According to ωB97M-V without VV10//ωB97X-D3(BJ), gaseous ZrCl2(OH) (name: dichloro(hydroxo)zirconium) (remark: not checked against measurements) has an orientationally averaged static electronic polarizability of 11.5 Å³.

According to PBEsol + Kubo-Greenwood, vacancies created by randomly removing Ti atoms in TiN in Fm-3m, no. 225 (2.9 per 100 lattice sites, or 6% of the Ti sites, atoms at rest, averaged over directions) (remark: not checked against measurements) has a residual electrical resistivity of 23.7 micro-ohm cm and a concentration-normalised residual resistivity of the defects of 8.2 μΩ cm per % of sites.